Simulation summary

* SrSbF5 (space group Pbcm, orthorhombic): r²SCAN+rVV10 (remark: with a line 88% as strong at 305 cm⁻¹) Raman shift of the strongest line from 120 to 400 cm⁻¹ 373 1/cm
* Mg4Sb2O9 (space group P-3c1, trigonal): r2SCAN (remark: with a line 69% as strong at 230 cm⁻¹) Raman shift of the strongest line from 120 to 400 cm⁻¹ 279 1/cm
* Sb4O5Cl2 (space group P2_1/c, monoclinic): r²SCAN+rVV10 (remark: with a line 67% as strong at 144 cm⁻¹) Raman shift of the strongest line from 120 to 400 cm⁻¹ 270 1/cm
* Ca4Sb2O9 (space group P-3c1, trigonal): r2SCAN (remark: with a line 85% as strong at 375 cm⁻¹) Raman shift of the strongest line from 120 to 400 cm⁻¹ 243 1/cm